DFT results

HSE06 ΔSCF on r2SCAN geometries gives Te on Si's site next to Te on Si's site in diamond cubic Si in Fd-3m (charge +2, atom: Te with 3 Si at 2.58 Å, part of the defect) (remark: such values missed their lab check, which had only other elements; one k-point can split like atoms by about 0.3 eV) a Te 3d core-level shift with respect to Te_Si in the +2 charge state of -0.81 eV.